According to DFT (r2SCAN), Cr2Mn6Cu3Al8Si10 (I4/mmm) has a magnetic moment per atom of 0.0 Bohr magnetons per atom.